Calculated properties

* WMoSO3, nanosheet: GGA-PBEsol formation enthalpy -1.71 eV/atom